Computed values

Mn3O2(TeO3)2 (space group C2) by r²SCAN+rVV10 -> exfoliation energy 34.9 meV Å⁻², exfoliation energy per unit area without the van der Waals term 17.0 meV Å⁻²
Co4(TeO6)(TeO3)2 (space group No. 2) by r²SCAN+U+rVV10 -> exfoliation energy 19.5 meV Å⁻²